Relaxed structures from a DFT study of these cases:
- an O vacancy with added H near the interface of HfO2/SiO2 on Si(001) (model 2)
- an O vacancy near the interface of HfO2/SiO2 on Si(001) (model 2)

They can include metastable forms and reference structures, such as a clean host or a free molecule. Learned potentials proposed many of the starting structures, and made any amorphous part.

A periodic cell (H5Hf33O129Si122, charge -1), relaxed in HSE06:
289
Lattice="10.8885 0 0 0 10.8885 0 -0.2638 -0.329 39.0348" pbc="T T T"
O 8.001 8.042 0.257
O 2.787 8.147 0.328
O 2.724 2.648 0.413
Si 9.07 9.234 0.603
Si 7.418 1.689 0.68
Si 6.876 6.943 0.708
Si 1.701 6.97 0.651
Si 1.628 1.5 0.776
Si 9.026 3.503 0.776
Si 3.894 9.264 0.795
Si 3.804 3.785 0.851
Si 10.827 8.095 1.79
Si 5.526 2.592 1.9
Si 8.074 5.308 1.95
Si 10.829 2.606 2.011
Si 2.674 5.386 2.121
Si 5.421 8.102 2.126
Si 2.722 10.807 2.088
Si 8.153 10.826 2.088
Si 9.512 6.708 3.246
Si 1.272 9.416 3.311
Si 9.577 1.221 3.438
Si 4.15 1.28 3.358
Si 1.263 4.019 3.396
Si 6.752 3.989 3.37
Si 6.754 9.506 3.444
Si 4.078 6.704 3.455
Si 8.16 2.632 4.709
Si 2.726 2.654 4.681
Si 10.818 5.394 4.73
Si 2.661 8.09 4.71
Si 8.172 8.08 4.674
Si 5.427 5.328 4.777
Si 0.014 10.756 4.778
Si 5.407 10.831 4.809
Si 1.392 1.272 6.067
Si 6.802 1.302 6.109
Si 4.051 3.99 6.117
Si 9.49 4.008 6.092
Si 1.323 6.734 6.086
Si 6.811 6.724 6.067
Si 4.02 9.441 6.101
Si 9.506 9.417 6.104
Si 0.011 2.639 7.411
Si 2.693 5.379 7.446
Si 5.42 8.072 7.421
Si 8.149 10.807 7.446
Si 5.446 2.654 7.471
Si 8.144 5.375 7.456
Si -0.017 8.079 7.471
Si 2.701 10.813 7.475
Si 4.088 1.278 8.806
Si 9.527 1.292 8.783
Si 1.349 4.007 8.797
Si 6.801 4.028 8.84
Si 4.066 6.728 8.818
Si 9.507 6.723 8.823
Si 6.78 9.431 8.787
Si 1.331 9.455 8.835
Si 2.745 2.667 10.14
Si 5.44 10.795 10.147
Si -0.061 -0.083 10.173
Si 8.222 2.686 10.17
Si -0.028 5.348 10.16
Si 5.427 5.376 10.198
Si 2.708 8.097 10.186
Si 8.141 8.091 10.168
Si 1.327 1.327 11.431
Si 6.847 1.279 11.437
Si 1.312 6.71 11.505
Si 4.083 9.466 11.54
Si 4.101 3.986 11.564
Si 9.558 4.037 11.619
Si 6.807 6.731 11.553
Si 9.46 9.452 11.57
Si 2.656 -0.003 12.775
Si 5.561 2.597 12.844
Si 8.114 -0.01 12.912
Si 0.112 2.664 12.921
Si 2.678 5.361 12.857
Si -0.074 8.039 12.883
Si 5.47 8.112 12.902
Si 8.15 5.396 12.977
Si 4.055 1.324 14.113
Si 1.321 9.476 14.087
Si 9.58 1.329 14.22
Si 4.073 6.701 14.161
Si 6.862 3.934 14.329
Si 6.727 9.55 14.317
Si 1.468 3.997 14.379
Si 9.479 6.755 14.405
Si 5.05 4.974 15.383
Si 2.788 8.226 15.375
Si 3.488 3.179 15.471
Si 4.908 10.548 15.529
Si 10.711 10.608 15.48
Si 10.736 5.146 15.647
Si 8.547 2.85 15.684
Si 8.347 8.507 15.66
O 3.874 9.333 15.911
O 9.572 9.538 16
O 9.62 4.014 16.147
O 1.874 7.544 16.536
H 0.482 0.294 16.683
H 5.328 5.329 16.8
O 5.12 0.415 16.95
O 8.093 2.005 16.996
O 3.844 2.73 17.028
O 7.565 8.304 17.089
Si 0.999 6.394 17.3
Si 4.658 1.642 17.91
O 10.686 7.128 18.112
O 2.025 5.611 18.286
Si 7.59 1.414 18.431
O 7.546 10.671 18.375
Si 7.531 9.062 18.535
O 6.077 2.027 18.615
O 4.228 7.036 18.75
O 3.559 1.279 19.047
O 4.032 9.684 19.248
O 6.302 8.51 19.426
O 8.808 8.536 19.357
Si 2.931 6.231 19.518
Si 10.169 7.698 19.53
O 8.608 1.869 19.583
H 2.385 7.777 19.562
Si 4.717 8.269 19.661
Si 3.578 0.073 20.101
O 3.926 5.102 20.218
O 0.339 8.576 20.282
O 10.401 3.604 20.532
O 9.74 6.41 20.486
O 6.605 5.607 20.731
Si 9.62 2.2 20.827
O 1.751 6.144 20.822
O 2.156 10.565 20.801
O 10.697 0.955 20.982
Si 5.185 4.962 21.197
O 4.176 8 21.196
O 4.545 0.461 21.318
Hf 1.907 8.149 21.425
O 5.351 3.398 21.582
Hf 0.165 5.076 21.742
Hf 8.087 6.481 21.665
Si 1.007 0.305 21.846
O 6.886 10.3 21.828
O 8.747 2.231 22.201
O 8.963 8.534 22.332
Si 5.488 -0.029 22.503
O 6.685 7.725 22.581
O 0.686 9.772 22.597
O 9.025 5.202 22.75
O 4.947 5.536 22.77
Si 7.511 9.133 22.751
O 1.638 1.345 22.875
O 0.416 7.041 22.915
O -0.047 3.565 23.028
O 2.031 4.772 23.147
O 2.769 7.852 23.288
O 4.962 9.646 23.434
O 5.836 1.222 23.501
Hf 5.281 3.438 23.524
Hf 4.775 7.57 23.542
Hf 9.056 3.236 23.876
Hf 10.422 8.635 23.879
Hf 1.563 2.961 24.06
O 7.083 3.789 24.206
O 3.636 2.662 24.327
O 7.598 9.72 24.254
Hf 1.895 6.335 24.39
O 8.924 7.597 24.89
O 10.708 2.297 25.175
O 3.702 6.521 25.198
O 6.048 7.423 25.217
Hf 6.621 0.414 25.304
O 8.218 1.781 25.267
O 0.521 5.114 25.329
O -0.079 10.104 25.311
O 0.636 7.696 25.54
O 5.15 4.366 25.813
O 8.99 4.402 25.862
O 1.98 3.279 26.082
Hf 9.893 6.243 26.081
O 5.768 1.959 26.23
Hf 7.494 8.515 26.245
Hf 9.776 0.732 26.259
Hf 3.868 2.768 26.413
Hf 7.091 3.587 26.356
O 5.593 10.047 26.421
O 8.165 10.44 26.555
Hf 5.116 6.296 26.729
Hf 0.177 3.63 26.982
Hf 1.074 9.259 26.984
O 2.988 8.891 27.214
O 3.322 1.028 27.321
O 8.981 7.567 27.398
O 6.773 5.209 27.5
O 9.74 2.218 27.656
O 6.312 7.767 27.739
O 0.087 -0.051 27.811
O 10.619 5.462 27.831
Hf 4.426 10.187 28.139
O 7.259 2.812 28.29
O 3.827 3.576 28.312
O 3.789 6.273 28.255
O 0.742 7.958 28.449
O 1.104 2.681 28.505
O 6.448 10.166 29.036
Hf 2.916 1.958 29.206
Hf 9.902 7.105 29.238
Hf 2.692 7.807 29.303
Hf 10.55 1.314 29.409
O 2.412 10.031 29.36
O 4.617 0.889 29.455
Hf 7.139 4.508 29.486
Hf 6.619 1.289 29.555
O 4.498 8.616 29.576
O 8.631 0.755 29.651
Hf 6.448 8.179 29.742
O 8.826 5.471 29.751
Hf 4.123 4.871 29.985
O 5.928 6.073 29.951
O 8.581 8.462 30.019
O 5.626 3.248 30.241
O 1.526 1.268 30.509
O 2.732 6.12 30.557
O 2.872 3.355 30.813
O 10.519 10.502 30.822
O 10.496 2.849 30.993
O -0.163 6.406 30.952
O 1.744 8.244 31.128
Hf 1.663 10.212 31.243
Hf 8.538 10.32 31.244
O 7.829 3.808 31.344
O 6.997 1.132 31.496
Hf 9.682 4.705 31.539
O 6.81 9.14 31.649
Hf 1.368 2.752 32.006
O 4.964 4.817 32.131
O 3.387 10.342 32.165
Hf 6.122 2.919 32.287
Hf 1.518 6.529 32.252
O 0.758 4.586 32.495
O 5.295 7.505 32.714
O 4.646 1.671 32.822
O 1.182 0.813 32.963
Si 6.195 8.783 33.12
Si 4.711 6.05 33.185
O 8.854 10.376 33.234
Si 4.227 0.197 33.3
O 9.021 5.354 33.278
O 3.136 6.213 33.385
O 0.563 7.599 33.617
O 5.411 10.061 33.738
O 6.514 3.341 34.179
O 7.405 8.469 34.171
O 1.635 2.686 34.448
Si 1.74 1.001 34.471
O 5.579 5.779 34.515
O 3.23 0.434 34.606
Si 8.551 9.568 34.601
Si 9.248 5.158 34.848
O 10.215 3.849 35.053
Si 0.023 7.664 35.111
Si 6.384 4.562 35.2
O 9.915 8.938 35.236
O 10.009 6.392 35.536
Si 0.825 3.615 35.575
O 0.838 0.455 35.689
O 7.874 4.979 35.668
O 1.641 4.954 35.834
O 7.929 10.425 35.859
O 1.312 7.581 36.139
O 5.512 4.312 36.545
Si 1.946 6.231 36.789
O 0.756 2.719 36.92
Si 0.286 1.173 37.038
O 3.566 6.243 36.98
O 9.576 1.101 37.126
Si 8.392 0.012 37.323
Si 4.72 5.257 37.578
O 7.184 0.729 38.167
O 1.19 5.968 38.218
O 9.028 9.688 38.22
O 0.905 0.525 38.379
H 9.143 3.557 38.428
O 5.794 6.136 38.42
O 3.992 4.199 38.537
H 4.257 9.525 38.62

A periodic cell (H5Hf33O129Si122, charge -1), relaxed in HSE06:
289
Lattice="10.8885 0 0 0 10.8885 0 -0.2638 -0.329 39.0348" pbc="T T T"
O 7.999 8.027 0.26
O 2.784 8.133 0.334
O 2.723 2.634 0.416
Si 9.067 9.22 0.603
Si 7.415 1.673 0.682
Si 6.873 6.928 0.712
Si 1.697 6.956 0.652
Si 1.626 1.485 0.775
Si 9.023 3.488 0.78
Si 3.892 9.249 0.8
Si 3.803 3.771 0.85
Si 10.823 8.079 1.793
Si 5.522 2.576 1.902
Si 10.826 2.588 2.012
Si 8.07 5.292 1.954
Si 2.671 5.37 2.121
Si 5.418 8.086 2.131
Si 2.719 10.791 2.09
Si 8.149 10.81 2.091
Si 9.509 6.691 3.249
Si 1.268 9.399 3.314
Si 9.574 1.203 3.44
Si 4.147 1.263 3.36
Si 1.26 4.001 3.397
Si 6.749 3.971 3.373
Si 6.751 9.489 3.448
Si 4.074 6.686 3.458
Si 2.722 2.635 4.684
Si 8.156 2.613 4.713
Si 10.815 5.375 4.733
Si 2.657 8.071 4.713
Si 8.168 8.061 4.678
Si 5.422 5.309 4.78
Si 0.01 10.737 4.782
Si 5.402 10.812 4.812
Si 1.387 1.253 6.071
Si 6.798 1.282 6.113
Si 4.046 3.971 6.121
Si 9.486 3.988 6.096
Si 1.319 6.713 6.09
Si 6.806 6.704 6.07
Si 4.016 9.421 6.105
Si 9.502 9.397 6.108
Si 0.006 2.617 7.416
Si 5.414 8.051 7.426
Si 5.441 2.633 7.475
Si 2.687 5.357 7.451
Si 8.138 5.354 7.46
Si -0.022 8.058 7.474
Si 2.696 10.792 7.478
Si 8.143 10.785 7.451
Si 4.083 1.256 8.809
Si 9.521 1.27 8.788
Si 1.345 3.983 8.803
Si 6.795 4.007 8.845
Si 4.06 6.705 8.824
Si 9.503 6.7 8.825
Si 1.325 9.433 8.839
Si 6.775 9.408 8.793
Si 2.739 2.64 10.146
Si 8.215 2.664 10.174
Si -0.035 5.324 10.165
Si 5.42 5.353 10.205
Si 2.701 8.075 10.191
Si 8.138 8.065 10.174
Si -0.068 10.781 10.18
Si 5.434 10.773 10.151
Si 1.322 1.3 11.439
Si 6.84 1.257 11.44
Si 1.304 6.687 11.51
Si 4.076 9.444 11.543
Si 4.094 3.96 11.571
Si 9.552 4.013 11.624
Si 6.805 6.705 11.558
Si 9.454 9.425 11.578
Si 2.645 -0.036 12.786
Si 8.106 -0.034 12.915
Si 0.107 2.64 12.925
Si 5.552 2.568 12.852
Si 2.668 5.337 12.861
Si -0.082 8.009 12.895
Si 5.47 8.095 12.9
Si 8.142 5.364 12.986
Si 4.042 1.296 14.12
Si 1.315 9.441 14.106
Si 9.578 1.298 14.22
Si 4.075 6.68 14.15
Si 6.859 3.896 14.34
Si 6.716 9.536 14.322
Si 1.455 3.977 14.388
Si 9.463 6.726 14.416
Si 5.045 4.952 15.373
Si 2.793 8.187 15.383
Si 3.481 3.161 15.469
Si 4.892 10.526 15.546
Si 10.702 10.578 15.491
Si 8.539 2.798 15.698
Si 10.712 5.11 15.662
Si 8.332 8.488 15.662
O 3.871 9.299 15.93
O 9.561 9.51 16.01
O 9.604 3.97 16.166
O 1.91 7.457 16.541
H 0.469 0.27 16.692
H 5.314 5.312 16.792
O 5.087 0.403 16.962
O 8.093 1.919 16.993
O 3.855 2.732 17.026
O 7.536 8.281 17.077
Si 1.001 6.341 17.308
Si 4.655 1.643 17.922
O 10.738 7.129 18.14
O 2.022 5.492 18.267
Si 7.589 1.36 18.446
O 7.519 10.61 18.437
Si 7.456 8.989 18.549
O 6.086 2.002 18.617
O 4.018 7.076 18.859
O 3.554 1.357 19.084
O 4.209 9.837 19.321
O 6.209 8.381 19.367
O 8.72 8.406 19.373
Si 2.96 6.003 19.507
Si 10.161 7.695 19.538
O 8.616 1.862 19.574
Si 4.608 8.317 19.734
H 2.48 8.427 19.695
Si 3.603 0.165 20.156
O 3.985 4.929 20.165
O 0.246 8.632 20.323
O 10.405 3.642 20.53
O 9.782 6.393 20.487
O 6.623 5.602 20.695
O 1.846 6.31 20.7
Si 9.62 2.239 20.816
O 2.171 10.636 20.839
O 10.708 1.007 20.974
Si 5.243 4.909 21.187
O 4.239 8.049 21.297
O 4.512 0.572 21.41
Hf 1.896 8.333 21.401
O 5.453 3.365 21.6
Hf 8.093 6.512 21.624
Hf 0.172 5.123 21.754
O 6.86 10.319 21.822
Si 1.002 0.384 21.868
O 8.746 2.263 22.191
O 8.961 8.569 22.317
Si 5.489 0.013 22.535
O 6.697 7.739 22.572
O 0.671 9.851 22.612
O 9.016 5.238 22.725
O 4.944 5.519 22.727
Si 7.505 9.156 22.742
O 1.628 1.425 22.892
O 0.385 7.052 22.913
O -0.065 3.617 23.027
O 2.001 4.837 23.06
O 2.754 7.913 23.286
O 5.864 1.257 23.533
Hf 5.305 3.452 23.538
Hf 4.761 7.605 23.495
O 4.977 9.688 23.474
Hf 9.05 3.254 23.874
Hf 10.412 8.656 23.863
Hf 1.553 3.044 24.069
O 7.098 3.831 24.224
O 7.612 9.743 24.245
O 3.627 2.727 24.318
Hf 1.897 6.387 24.356
O 8.935 7.613 24.883
O 10.706 2.322 25.165
O 3.711 6.522 25.154
O 6.05 7.444 25.2
Hf 6.631 0.422 25.321
O 8.223 1.798 25.268
O 0.556 5.113 25.3
O -0.075 10.113 25.312
O 0.646 7.708 25.531
O 5.158 4.38 25.814
O 9.011 4.419 25.867
O 1.979 3.278 26.095
Hf 9.922 6.258 26.064
Hf 9.784 0.746 26.25
O 5.774 1.978 26.233
Hf 7.499 8.517 26.233
Hf 3.873 2.782 26.41
Hf 7.102 3.604 26.365
O 5.598 10.06 26.432
O 8.176 10.446 26.552
Hf 5.119 6.313 26.703
Hf 0.178 3.641 26.983
Hf 1.081 9.277 26.98
O 2.995 8.897 27.208
O 3.326 1.04 27.316
O 8.986 7.559 27.385
O 6.772 5.224 27.501
O 9.742 2.227 27.653
O 6.32 7.776 27.731
O 0.095 -0.034 27.806
O 10.648 5.483 27.814
Hf 4.427 10.198 28.141
O 3.797 6.284 28.24
O 7.267 2.824 28.294
O 3.828 3.586 28.307
O 0.742 7.975 28.442
O 1.1 2.696 28.512
O 6.449 10.177 29.04
Hf 2.915 1.967 29.2
Hf 9.908 7.11 29.227
Hf 2.696 7.812 29.289
O 2.415 10.04 29.35
Hf 10.55 1.323 29.406
O 4.617 0.901 29.455
Hf 7.143 4.521 29.486
Hf 6.62 1.3 29.556
O 4.5 8.622 29.571
O 8.632 0.763 29.65
O 8.846 5.461 29.73
Hf 6.451 8.187 29.732
Hf 4.127 4.88 29.976
O 5.932 6.085 29.951
O 8.584 8.466 30.007
O 5.628 3.257 30.237
O 1.529 1.274 30.505
O 2.731 6.124 30.543
O 2.875 3.362 30.808
O 10.522 10.506 30.816
O 10.497 2.853 30.995
O -0.166 6.417 30.95
O 1.75 8.25 31.118
Hf 1.667 10.218 31.234
Hf 8.541 10.324 31.239
O 7.829 3.824 31.345
O 6.998 1.142 31.496
Hf 9.687 4.711 31.535
O 6.816 9.141 31.644
Hf 1.372 2.758 32.002
O 4.965 4.824 32.128
Hf 1.521 6.537 32.243
O 3.391 10.348 32.158
Hf 6.121 2.928 32.284
O 0.763 4.593 32.487
O 5.295 7.512 32.714
O 4.645 1.679 32.819
O 1.184 0.816 32.957
Si 6.198 8.788 33.115
Si 4.711 6.056 33.182
O 8.856 10.377 33.23
Si 4.23 0.203 33.294
O 9.027 5.359 33.276
O 3.136 6.219 33.377
O 0.569 7.601 33.614
O 5.416 10.068 33.73
O 6.515 3.347 34.176
O 7.407 8.471 34.167
O 1.633 2.685 34.446
Si 1.741 1.001 34.465
O 5.574 5.783 34.515
O 3.231 0.436 34.601
Si 8.554 9.568 34.597
Si 9.249 5.161 34.845
O 10.212 3.849 35.053
Si 0.027 7.664 35.108
Si 6.383 4.567 35.197
O 9.918 8.938 35.232
O 10.012 6.393 35.534
Si 0.822 3.612 35.574
O 0.839 0.452 35.683
O 7.873 4.986 35.664
O 1.64 4.949 35.835
O 7.932 10.42 35.858
O 1.314 7.577 36.14
O 5.513 4.311 36.542
Si 1.943 6.225 36.789
O 0.753 2.714 36.919
Si 0.288 1.166 37.035
O 3.563 6.235 36.987
O 9.578 1.089 37.131
Si 8.393 0.002 37.324
Si 4.717 5.246 37.579
O 7.184 0.716 38.17
O 1.184 5.96 38.218
O 9.024 9.674 38.221
O 0.909 0.514 38.374
H 9.139 3.542 38.432
O 5.789 6.123 38.426
O 3.992 4.183 38.535
H 4.256 9.509 38.624

A periodic cell (H5Hf33O129Si122, net moment 1 μB), relaxed in HSE06:
289
Lattice="10.8885 0 0 0 10.8885 0 -0.2638 -0.329 39.0348" pbc="T T T"
O 7.961 8.009 0.231
O 2.743 8.103 0.297
O 2.679 2.609 0.388
Si 1.657 6.927 0.629
Si 9.03 9.2 0.587
Si 7.371 1.655 0.668
Si 6.843 6.909 0.7
Si 1.588 1.457 0.758
Si 8.98 3.466 0.761
Si 3.76 3.743 0.83
Si 3.849 9.221 0.771
Si 10.783 8.053 1.767
Si 5.477 2.551 1.882
Si 8.031 5.269 1.935
Si 10.783 2.56 1.986
Si 2.629 5.344 2.096
Si 5.375 8.063 2.105
Si 2.678 10.76 2.067
Si 8.104 10.786 2.069
Si 9.467 6.668 3.225
Si 4.102 1.237 3.336
Si 6.703 3.948 3.349
Si 1.224 9.372 3.289
Si 9.529 1.178 3.415
Si 1.215 3.974 3.368
Si 4.03 6.662 3.431
Si 6.705 9.465 3.423
Si 8.121 8.036 4.65
Si 2.674 2.608 4.656
Si 8.108 2.587 4.684
Si 10.767 5.346 4.701
Si 2.61 8.043 4.686
Si 5.373 5.284 4.753
Si 10.851 10.709 4.754
Si 5.356 10.787 4.786
Si 1.338 1.226 6.041
Si 6.756 6.68 6.041
Si 6.75 1.258 6.085
Si 3.995 3.946 6.091
Si 9.437 3.962 6.064
Si 1.268 6.682 6.056
Si 3.967 9.396 6.075
Si 9.453 9.371 6.079
Si -0.047 2.591 7.381
Si 5.388 2.607 7.442
Si 2.631 5.329 7.419
Si 8.087 5.326 7.425
Si 5.362 8.026 7.395
Si 10.817 8.025 7.439
Si 2.645 10.764 7.447
Si 8.092 10.758 7.421
Si 4.029 1.231 8.776
Si 9.469 1.244 8.752
Si 1.289 3.954 8.77
Si 6.739 3.984 8.806
Si 3.998 6.684 8.785
Si 9.448 6.673 8.789
Si 1.276 9.397 8.8
Si 6.722 9.382 8.762
Si 2.676 2.604 10.11
Si 8.163 2.644 10.131
Si 10.797 5.298 10.126
Si 8.078 8.03 10.136
Si 5.378 10.748 10.117
Si 10.768 10.743 10.126
Si 5.354 5.332 10.152
Si 2.651 8.053 10.169
Si 1.271 1.237 11.393
Si 6.786 1.234 11.397
Si 4.032 3.941 11.514
Si 1.245 6.659 11.477
Si 6.723 6.683 11.512
Si 4.029 9.427 11.526
Si 9.404 9.395 11.524
Si 9.5 3.993 11.588
Si 2.596 -0.063 12.774
Si 5.483 2.553 12.789
Si 2.619 5.311 12.82
Si 8.056 -0.072 12.859
Si 0.05 2.597 12.855
Si 8.079 5.346 12.934
Si 10.757 8.002 12.855
Si 5.423 8.081 12.879
Si 3.996 1.296 14.099
Si 4.018 6.669 14.121
Si 1.265 9.412 14.105
Si 9.515 1.257 14.152
Si 1.449 3.878 14.308
Si 6.783 3.868 14.274
Si 9.322 6.803 14.35
Si 6.666 9.543 14.309
Si 10.311 4.798 14.928
Si 5.014 4.96 15.342
Si 2.796 8.208 15.378
Si 3.475 3.16 15.459
Si 4.875 10.563 15.532
Si 10.661 10.59 15.459
Si 8.418 2.715 15.615
Si 8.28 8.545 15.686
O 3.864 9.329 15.916
O 9.529 9.538 16.049
O 9.479 3.916 16.051
H 0.616 5.41 16.504
H 0.436 0.321 16.639
O 2.025 7.519 16.649
H 5.321 5.323 16.755
O 5.087 0.414 16.977
O 8.055 1.897 16.977
O 3.854 2.746 17.027
O 7.547 8.324 17.148
Si 1.165 6.406 17.421
Si 4.668 1.671 17.917
O -0.1 7.111 18.14
O 2.115 5.528 18.416
Si 7.606 1.416 18.461
O 7.567 10.666 18.523
O 6.091 2.028 18.64
Si 7.553 9.054 18.598
O 3.882 7.308 18.977
O 3.577 1.422 19.115
O 4.088 9.864 19.314
O 8.858 8.502 19.403
Si 10.301 7.763 19.534
O 6.281 8.481 19.461
O 8.65 1.96 19.568
Si 3.054 6.064 19.616
Si 4.695 8.45 19.781
Si 3.613 0.236 20.18
O 4.167 5.062 20.187
O 0.57 8.634 20.174
O 10.464 3.719 20.558
O 9.921 6.512 20.552
Si 9.648 2.319 20.819
O 6.765 5.688 20.762
O 1.991 6.431 20.818
O 2.205 10.685 20.902
O 10.731 1.075 21.001
Si 5.386 5.006 21.252
O 4.155 8.256 21.314
O 4.584 0.58 21.405
Hf 1.945 8.388 21.628
O 5.541 3.458 21.654
Hf 8.229 6.617 21.685
Hf 0.239 5.161 21.803
O 6.956 10.392 21.822
Si 1.019 0.449 21.901
O 8.776 2.363 22.193
O 9.044 8.608 22.327
Si 5.586 0.084 22.535
O 6.758 7.827 22.593
O 0.68 9.899 22.63
O 9.17 5.348 22.784
O 5.031 5.638 22.765
Si 7.598 9.232 22.751
O 1.659 1.465 22.937
O 0.548 7.234 22.918
O -0.004 3.634 23.045
O 2.031 4.924 23.107
O 2.859 8.052 23.44
O 5.943 1.343 23.514
O 5.144 9.781 23.546
Hf 5.375 3.488 23.592
Hf 4.87 7.658 23.602
Hf 9.112 3.29 23.912
Hf 10.44 8.745 23.995
Hf 1.605 3.098 24.109
O 7.173 3.899 24.249
O 7.795 9.824 24.241
O 3.67 2.769 24.327
Hf 1.953 6.461 24.44
O 8.979 7.653 24.925
O -0.133 2.366 25.201
O 3.788 6.525 25.183
O 6.117 7.478 25.245
Hf 6.676 0.427 25.3
O 8.27 1.824 25.266
O 0.61 5.17 25.329
O 0.017 10.179 25.391
O 0.678 7.762 25.575
O 5.214 4.383 25.839
O 9.069 4.453 25.893
O 2.031 3.322 26.126
Hf 9.965 6.298 26.116
O 5.82 1.985 26.198
Hf 9.816 0.795 26.294
Hf 7.531 8.558 26.323
Hf 3.916 2.774 26.429
Hf 7.159 3.614 26.393
O 5.675 10.054 26.434
O 8.214 10.487 26.584
Hf 5.171 6.308 26.757
Hf 0.217 3.676 27.016
Hf 1.184 9.378 27.133
O 3.085 8.828 27.208
O 3.352 1.013 27.29
O 8.992 7.571 27.43
O 6.83 5.237 27.523
O 9.747 2.288 27.677
O 6.32 7.791 27.776
O 0.095 0.035 27.866
O 10.686 5.508 27.851
Hf 4.474 10.159 28.136
O 7.258 2.817 28.306
O 3.868 3.549 28.325
O 3.834 6.24 28.259
O 1.119 2.717 28.53
O 0.758 7.971 28.456
O 6.461 10.155 29.059
Hf 2.918 1.939 29.198
O 2.331 10.009 29.228
Hf 9.921 7.118 29.276
Hf 2.726 7.753 29.291
Hf 10.534 1.365 29.45
O 4.612 0.862 29.452
Hf 7.168 4.507 29.52
Hf 6.616 1.29 29.576
O 4.488 8.626 29.61
O 8.627 0.777 29.663
O 8.87 5.454 29.75
Hf 6.444 8.168 29.803
Hf 4.143 4.831 30.017
O 5.947 6.064 29.973
O 8.573 8.45 30.042
O 5.65 3.224 30.258
O 1.531 1.259 30.498
O 2.73 6.078 30.541
O 2.898 3.317 30.817
O 10.514 10.501 30.815
O 10.507 2.846 31.03
O -0.158 6.433 30.986
O 1.802 8.238 31.111
Hf 1.646 10.205 31.208
Hf 8.532 10.329 31.264
O 7.851 3.806 31.358
O 7.005 1.119 31.513
Hf 9.703 4.716 31.567
O 6.806 9.159 31.659
Hf 1.388 2.739 32.028
O 4.97 4.792 32.134
O 3.386 10.385 32.091
Hf 6.138 2.901 32.315
Hf 1.542 6.536 32.266
O 0.791 4.588 32.486
O 5.328 7.477 32.671
O 4.659 1.662 32.842
O 1.159 0.774 32.932
Si 6.19 8.769 33.125
Si 4.735 6.037 33.184
O 8.854 10.365 33.236
Si 4.208 0.184 33.28
O 9.019 5.366 33.283
O 3.163 6.22 33.377
O 0.575 7.603 33.612
O 5.365 10.022 33.726
O 6.539 3.337 34.188
O 7.402 8.459 34.165
Si 1.703 0.96 34.449
O 1.607 2.652 34.407
O 5.606 5.775 34.506
O 3.193 0.394 34.57
Si 8.548 9.555 34.608
Si 9.247 5.152 34.855
O 10.205 3.833 35.023
Si 0.03 7.656 35.112
Si 6.392 4.555 35.214
O 9.914 8.923 35.228
O 10.02 6.381 35.53
Si 0.812 3.59 35.554
O 0.798 0.425 35.661
O 7.879 4.976 35.681
O 1.632 4.929 35.8
O 7.911 10.409 35.848
O 1.32 7.56 36.128
O 5.495 4.286 36.529
Si 1.932 6.197 36.779
O 0.744 2.684 36.886
Si 0.257 1.143 37.021
O 3.55 6.205 36.963
O 9.548 1.081 37.109
Si 8.364 -0.007 37.322
Si 4.694 5.216 37.575
O 7.147 0.706 38.148
O 1.157 5.922 38.19
O 8.996 9.662 38.206
O 0.879 0.485 38.351
H 9.092 3.517 38.409
O 5.766 6.092 38.41
O 3.957 4.147 38.509
H 4.212 9.484 38.595
